Calculated properties

amorphous ternary oxide containing indium and gallium in a mole ratio of 1 to 5, Ga atom (with a share of the trapped electrons; neighbours O at 1.85, 1.86 and 1.90 Å; nearest metal In at 2.60 Å; 3.16 Å from the defect) at interstitial H (charge -1; as a hydroxyl; nearest metals Ga at 2.6 Å, In at 2.7 Å, Ga at 2.8 Å, Ga at 2.9 Å and Ga at 3.2 Å) by HSE06 ΔSCF on r²SCAN geometries (remark: not checked against measurements; a learned potential made the glass; metals trap two of the electrons, and in HSE06 such forms are almost never as stable as charge +1; includes a lasting rearrangement of the glass; without the cell's charged background, about 0.2 eV higher per unit of positive charge) -> core-electron binding energy shift ΔCEBE of Ga 2p from the Ga mean in the defect-free film -0.90 eV
beta-gallium oxide (No. 12), Pb_{Ga} defect, charge -1, on the Ga site with 6 O at 1.94 to 2.07 Å, atom: Ga with 6 O at 1.90 to 2.05 Å, 3.1 Å from the defect by PBEsol ΔSCF on r²SCAN geometries (remark: such values missed their lab check, which had only other elements) -> Ga 2p core-level shift relative to the same site in the perfect crystal -0.44 eV, Ga 2p binding energy minus its site-averaged value in the defect-free lattice -0.51 eV
amorphous In-Ga-Zn oxide (In:Ga:Zn = 1:4:1), Ga atom (with a share of the trapped electrons; neighbours O at 1.87, 1.93 and 2.01 Å; nearest metal In at 2.56 Å; 3.28 Å from the defect) at interstitial H (charge -1; as a hydroxyl; nearest metals In at 2.4 Å, Ga at 2.5 Å, Ga at 2.7 Å, In at 2.8 Å and In at 2.8 Å) by HSE06 ΔSCF on r²SCAN geometries (remark: not checked against measurements; a learned potential made the glass; metals trap two of the electrons, and in HSE06 such forms are almost never as stable as charge +1; includes a lasting rearrangement of the glass; without the cell's charged background, about 0.2 eV higher per unit of positive charge) -> core-electron binding energy shift ΔCEBE of Ga 2p from the Ga mean in the defect-free film -0.46 eV
amorphous In-Ga-Zn oxide (In:Ga:Zn = 10:1:1), Ga atom (neighbours O at 1.83, 1.84, 1.86 and 1.87 Å; nearest metal In at 3.21 Å), defect-free, quenched sample 7 by r²SCAN ΔSCF (remark: not checked against measurements; a learned potential made the glass) -> core-electron binding energy shift ΔCEBE of Ga 2p from the Ga mean in the defect-free film -0.11 eV
wurtzite GaN (P63mc), In on Ga's site next to interstitial H, charge -1, atom: Ga with 1 H at 1.84 Å and 4 N at 1.95 to 2.01 Å, 1.8 Å from the defect by r²SCAN ΔSCF (remark: such values missed their lab check, which had only other elements) -> ΔEB(Ga 2p) relative to the perfect crystal -0.74 eV, initial-state contribution to the Ga 2p core-level shift relative to the perfect crystal -0.70 eV, ΔEB(Ga 2p) due to final-state effects (vs. the pristine host) -0.04 eV
a-SiO2/a-InGaZnO4 stack, Ga atom (bonded to 4 O at 1.81 to 1.97 Å; 2.7 Å from the defect's centre; 3.0 Å into the amorphous InGaZnO4 from the interface) at an O vacancy with added Cl (charge +1; 2.5 Å into the amorphous InGaZnO4 from the interface) in a stack by PBEsol ΔSCF on HSE06 geometries (remark: atoms' shifts narrowly missed their lab check; one small model of the interface; includes a wider rearrangement of the stack) -> ΔBE (Ga 2p, same atom, with defect minus without) 0.45 eV, ΔEB^initial(Ga 2p) vs. the same atom without the defect 0.51 eV, final-state contribution to the Ga 2p core-level shift relative to the same atom without the defect -0.06 eV
slab of GaN with SiO2-covered polar faces, Ga atom (bonded to 3 N at 1.90 to 1.91 Å and 1 S at 2.25 Å; bonded to the added S; 1.5 Å into the GaN from the interface at the N face (000-1) of GaN) at an N dangling bond (backed by three Ga) with S in place of the N (charge 0; 0.4 Å into the GaN from the interface at the N face (000-1) of GaN) in a stack by HSE06 ΔSCF (remark: atoms' shifts narrowly missed their lab check; one small model of the interface) -> ΔBE (Ga 2p, same atom, with defect minus without) 0.04 eV
amorphous InGaZnO_x (In/Ga/Zn molar ratio 1/3/6), Ga atom (with a share of the trapped electrons; neighbours O at 1.92, 1.93 and 1.94 Å; nearest metal Zn at 2.41 Å; 3.89 Å from the defect) at an O vacancy holding one H (charge -1; as H on metal; the missing O was bonded to 1 Ga and 3 Zn; nearest metals Ga at 1.8 Å, Zn at 2.0 Å, Zn at 2.0 Å, Zn at 2.6 Å and In at 3.3 Å) by r²SCAN ΔSCF (remark: not checked against measurements; a learned potential made the glass; it may ionize in a larger cell; metals trap two of the electrons, and in HSE06 such forms are almost never as stable as charge +1; without the cell's charged background, about 0.2 eV higher per unit of positive charge) -> core-electron binding energy shift ΔCEBE of Ga 2p from the Ga mean in the defect-free film -0.86 eV